Simulation summary

Al3 As2 Cu1 Te2 in P-4m2, #115, constrained to the CuGa3As2Te2 lattice by SevenNet-l3i5 (machine-learned potential) (remark: without LO-TO splitting) -> highest phonon wavenumber at q = 0 (without LO–TO splitting) 348 1/cm
Ag1 Au2 Sn1 in I-4m2, #119 by DFT-PBEsol (remark: without LO-TO splitting) -> highest phonon wavenumber at q = 0 (without LO–TO splitting) 139 1/cm
antifluorite Mg2C, (110) in-plane biaxial strain of +2.25%, no out-of-plane cell relaxation by DFT (r2SCAN) (remark: without LO-TO splitting) -> highest phonon wavenumber at q = 0 (without LO–TO splitting) 402 1/cm
K2 Pt1 S2 in Cmc21, #36 by DFT (r2SCAN) (remark: without LO-TO splitting) -> highest phonon wavenumber at q = 0 (without LO–TO splitting) 351 1/cm
Be1 O1 in Pm-3n, #223 by DFT (r2SCAN) (remark: without LO-TO splitting) -> highest phonon wavenumber at q = 0 (without LO–TO splitting) 1025 1/cm [lab value: Be1 O1 (bromellite, P63mc): highest zone-centre phonon = 1097 cm⁻¹ (Raman)]
Al4 Ca1 Mg1 in F-43m, #216 by PET-OMAD-S (machine-learned potential) (remark: without LO-TO splitting) -> highest phonon wavenumber at q = 0 (without LO–TO splitting) 389 1/cm
As1 Ga3 In1 Sb3 in P3m1, #156 by DFT (r2SCAN) (remark: without LO-TO splitting) -> highest phonon wavenumber at q = 0 (without LO–TO splitting) 246 1/cm
Zn2As3Br in C2/c by DFT-PBEsol (remark: without LO-TO splitting) -> highest phonon wavenumber at q = 0 (without LO–TO splitting) 269 1/cm
Ge1 Hf2 O8 Si1 in C2/m, #12 by DFT (r2SCAN) (remark: without LO-TO splitting) -> highest phonon wavenumber at q = 0 (without LO–TO splitting) 846 1/cm
Ag2 Cu3 Ni1 in P-3m1, #164 by PET-OMat-S (machine-learned potential) (remark: without LO-TO splitting) -> highest phonon wavenumber at q = 0 (without LO–TO splitting) 262 1/cm
Ni1 Ti2 W1 in Fm-3m, #225, uniaxially strained by +1.5% along [001] by hybrid DFT (HSE06) (remark: without LO-TO splitting) -> highest phonon wavenumber at q = 0 (without LO–TO splitting) 285 1/cm
In2 S5 Sn1 in P1, #1 by PET-MAD-S 1.6 (machine-learned potential) (remark: without LO-TO splitting) -> highest phonon wavenumber at q = 0 (without LO–TO splitting) 378 1/cm